With DFT-r2SCAN, we obtain for ZrTaB2 (No. 123) a formation energy from the elements of -0.6 eV/atom.
With DFT-PBEsol, we obtain for Ti2Ru4NiAl3 (No. 99) a formation energy from the elements of -0.7 eV/atom.